DFT results

[rev-vdW-DF2] SiTi₃ [P4₂/n] (remark: not checked against measurements): Gf at 200 °C (harmonic phonon calculation) = -0.483 eV/atom, Gf at 300 °C (harmonic phonon calculation) = -0.482 eV/atom, Gf at 400 °C (harmonic phonon calculation) = -0.480 eV/atom
[transition-state theory on HSE06-D3(BJ)//r²SCAN+rVV10] amorphous Si₃N₄ with 4.3 NH₂ and 4.3 NH per 100 Å² of surface, reaction [C2F3O2]* + HfCl4 → Cl* + [C2F3O2]HfCl3 at a full inhibitor layer of CF3COOH (bound by CF3COOH + NH2* → C2O2F3* + NH3; 3.4 per nm²), 1.16 nm² surface unit cell, gas-phase pressure of 10 Pa (remark: not checked against measurements; its edge-sharing tetrahedra may be unusually reactive; one patch of a glass that a learned potential made; the slab has a lower form; with estimated vibrations): log10 of the net turnover frequency in s⁻¹ at 150 °C, neglecting competing reactions = -13.9, log10 of the net turnover frequency in s⁻¹ at 250 °C, neglecting competing reactions = -11.6, log10 of the net turnover frequency in s⁻¹ at 350 °C, neglecting competing reactions = -10.0
[LAK ΔSCF on r²SCAN geometries] amorphous In-Zn oxide (In:Zn = 5:1), O atom (neighbours In at 2.12 Å (which has 5 O), In at 2.23 Å (6 O), In at 2.40 Å (6 O), In at 2.43 Å (6 O); 1.73 Å from the defect) at an O vacancy holding one H (charge +1; as H on metal; the missing O was bonded to 4 In; nearest metals In at 2.2 Å, In at 2.3 Å, In at 2.5 Å, In at 2.7 Å and Zn at 2.9 Å) (remark: not checked against measurements; a learned potential made the glass; without the cell's charged background, about 0.2 eV higher per unit of positive charge): O 1s BE shift vs. mean O BE of the defect-free film = 0.12 eV
[r²SCAN+rVV10] single He atom on freestanding graphene with a pore formed by removing one C₆ ring and replacing the 6 edge atoms with O, at the top of the permeation barrier: distance along the surface normal from the sheet mid-plane = 0.02 angstrom, lateral distance d_lat to the centre of the defect = 0.00 angstrom, Bader effective charge of He = -0.01 e, nearest-neighbor distance from guest He to sheet O = 2.82 angstrom, aperture widening (avg. in-plane shift of nearest atoms away from guest) = 0.00 angstrom, largest atomic shift in the 2D host lattice = 0.00 angstrom